Calculated properties

Within DFT-HSE06, In₇Pb₂ (P-31m, trigonal) (remark: doubtful) is found to have a density of states within about 0.2 eV of the Fermi level of 0.426 states/eV per atom.
MgCo2P2 (I4/mmm) was studied in WC, where its density of states within about 0.2 eV of the Fermi level equals 0.497 states/eV per atom.
C₅Si₂TiW₂ (R3m, rhombohedral) (+3% uniaxial strain along [0001], other dimensions held) was studied in optB86b-vdW, where its density of states within about 0.2 eV of the Fermi level equals 0.368 states/eV per atom.
Within DFT-PBEsol, CaGaZn₃ (I4mm, tetragonal) is found to have a density of states within about 0.2 eV of the Fermi level of 0.384 states/eV per atom, a shear modulus (Hill average) of 27.40 GPa, a Young's modulus (Hill average) of 72.03 GPa, an elastic constant C11 of 96.39 GPa, an elastic constant C12 of 36.68 GPa and an elastic constant C13 of 55.08 GPa.
B2 NiAl (Pm-3m) (+1% uniaxial strain along [110]) was studied in DFT-r2SCAN, where its density of states within about 0.2 eV of the Fermi level equals 0.408 states/eV per atom, its mean Fermi velocity equals 7.077 10⁵ m/s, its energy relative to the unstrained cell equals 0.975 meV/atom and its uniaxial stress, positive in tension equals 2.663 GPa.
Within optB86b-vdW, HfS₃TeZr (P3m1, trigonal) is found to have a density of states within about 0.2 eV of the Fermi level of 0.262 states/eV per atom.
Within r2SCAN+SOC, Al₃Ga₂Mg₃Zn (P-62m, hexagonal) is found to have a density of states within about 0.2 eV of the Fermi level of 0.279 states/eV per atom.
Cu₄FeS₄ (I-42m, tetragonal) (+3% uniaxial strain along [001]) was studied in DFT (LDA), where its density of states within about 0.2 eV of the Fermi level equals 0.403 states/eV per atom, its spin polarisation near the Fermi level equals 70.35 % and its largest spin moment on one atom equals 2.876 μB.
Within DFT-PBEsol, alpha-FeSi₂ is found to have a density of states within about 0.2 eV of the Fermi level of 0.400 states/eV per atom and a mean Fermi velocity of 2.454 10⁵ m/s.
Within optB86b-vdW, HfSe₂Te₂Zr (Cm, monoclinic) (+1.5% biaxial strain in the (100) plane) is found to have a density of states within about 0.2 eV of the Fermi level of 0.144 states/eV per atom.
Mo₂N₅TaW₂ (P3m1, trigonal) was studied in DFT-HSE06, where its density of states within about 0.2 eV of the Fermi level equals 0.370 states/eV per atom.
Within DFT-PBEsol, GeW₃ (P4/mmm, tetragonal) (on the lattice of V3Ge) is found to have a density of states within about 0.2 eV of the Fermi level of 0.657 states/eV per atom, a mean Fermi velocity of 5.467 10⁵ m/s, a Drude plasma energy (mean over directions) of 7.381 eV, a Drude plasma energy (in the basal plane) of 7.306 eV, a Drude plasma energy (along c) of 7.529 eV and a resistivity times mean free path, ρλ (mean over directions) of 6.104 10⁻¹⁶ Ω m².
NiPZn (I4/mmm, tetragonal) was studied in DFT-PBEsol, where its density of states within about 0.2 eV of the Fermi level equals 0.239 states/eV per atom, its shear modulus (Hill average) equals 61.62 GPa, its Young's modulus (Hill average) equals 161.8 GPa, its elastic constant C11 equals 223.2 GPa, its elastic constant C12 equals 86.75 GPa and its elastic constant C13 equals 99.06 GPa.
Within HSE03+SOC, LaTi2Zn (P4mm) is found to have a density of states within about 0.2 eV of the Fermi level of 0.848 states/eV per atom and a mean Fermi velocity of 3.653 10⁵ m/s.
Ge₂TaZn (P4/nmm, tetragonal) was studied in DFT-HSE06, where its density of states within about 0.2 eV of the Fermi level equals 0.375 states/eV per atom.
Within r2SCAN+SOC, BHf₃In (Pm-3m, cubic) is found to have a density of states within about 0.2 eV of the Fermi level of 0.457 states/eV per atom.
Al₃Cu₄ (Immm, orthorhombic) was studied in DFT-r2SCAN, where its density of states within about 0.2 eV of the Fermi level equals 0.181 states/eV per atom.
MoSc₂Zn (P4/mmm, tetragonal) was studied in DFT-PBEsol, where its density of states within about 0.2 eV of the Fermi level equals 1.156 states/eV per atom and its mean Fermi velocity equals 3.624 10⁵ m/s.
Hf₂Ir (I4/mcm, tetragonal) was studied in DFT-r2SCAN, where its density of states within about 0.2 eV of the Fermi level equals 0.818 states/eV per atom.
AlCuMg (Cmcm, orthorhombic) was studied in DFT-HSE06, where its density of states within about 0.2 eV of the Fermi level equals 0.254 states/eV per atom.
Within DFT-PBEsol, C15 Co₂Nb is found to have a density of states within about 0.2 eV of the Fermi level of 1.564 states/eV per atom.
AuIn₂Pd (P4/mmm, tetragonal) (at 5 GPa) was studied in DFT-r2SCAN, where its density of states within about 0.2 eV of the Fermi level equals 0.244 states/eV per atom and its mean Fermi velocity equals 11.37 10⁵ m/s.
A15 V3Sn (Pm-3n) (+1% biaxial strain in the (001) plane) was studied in DFT (LDA), where its density of states within about 0.2 eV of the Fermi level equals 1.433 states/eV per atom, its energy relative to the unstrained cell equals -1.189 meV/atom and its mean in-plane stress, positive in tension equals 0.847 GPa.
Within DFT-HSE06, CSi₅ (P3m1, trigonal) (at 6 GPa) is found to have a density of states within about 0.2 eV of the Fermi level of 0.042 states/eV per atom.
TiPd6In (P4/mmm) was studied in optB88-vdW, where its density of states within about 0.2 eV of the Fermi level equals 0.395 states/eV per atom.
Within DFT-r2SCAN, IrNTi₂ (R-3m, rhombohedral) is found to have a density of states within about 0.2 eV of the Fermi level of 0.675 states/eV per atom, a mean Fermi velocity of 3.981 10⁵ m/s, a Drude plasma energy (mean over directions) of 5.333 eV, a Drude plasma energy (in the basal plane) of 6.138 eV, a resistivity times mean free path, ρλ (mean over directions) of 8.130 10⁻¹⁶ Ω m² and a resistivity times mean free path, ρλ (in the basal plane) of 6.281 10⁻¹⁶ Ω m².
C₂MoTa (R3m, rhombohedral) was studied in DFT-PBEsol, where its density of states within about 0.2 eV of the Fermi level equals 0.389 states/eV per atom, its mean Fermi velocity equals 4.952 10⁵ m/s, its shear modulus (Hill average) equals 199.3 GPa, its Young's modulus (Hill average) equals 501.7 GPa, its elastic constant C11 equals 589.4 GPa and its elastic constant C12 equals 167.6 GPa.
Within DFT-r2SCAN, NSc₂ (P-3m1, trigonal) is found to have a density of states within about 0.2 eV of the Fermi level of 0.889 states/eV per atom, a mean Fermi velocity of 2.503 10⁵ m/s, a Drude plasma energy (mean over directions) of 3.221 eV, a Drude plasma energy (in the basal plane) of 3.428 eV, a Drude plasma energy (along c) of 2.763 eV and a resistivity times mean free path, ρλ (mean over directions) of 13.63 10⁻¹⁶ Ω m².
BaLu₃ (P4/mmm, tetragonal) (on the lattice of BaLa3) was studied in DFT-r2SCAN, where its density of states within about 0.2 eV of the Fermi level equals 2.023 states/eV per atom, its mean Fermi velocity equals 1.669 10⁵ m/s, its Drude plasma energy (mean over directions) equals 2.456 eV, its Drude plasma energy (in the basal plane) equals 2.740 eV, its Drude plasma energy (along c) equals 1.753 eV and its resistivity times mean free path, ρλ (mean over directions) equals 17.73 10⁻¹⁶ Ω m².
Within mBEEF, BaGa2Ge2 (I4/mmm) (on the lattice of BaSn2Ge2) is found to have a density of states within about 0.2 eV of the Fermi level of 0.581 states/eV per atom.
Within DFT-PBEsol, Co₂Si (P-62m, hexagonal) is found to have a density of states within about 0.2 eV of the Fermi level of 0.897 states/eV per atom, a spin polarisation near the Fermi level of -47.73 % and a largest spin moment on one atom of 1.075 μB.
Within DFT-PBEsol, AsGeV (I4mm, tetragonal) (on the lattice of NbGeAs) is found to have a density of states within about 0.2 eV of the Fermi level of 0.671 states/eV per atom and a mean Fermi velocity of 3.275 10⁵ m/s.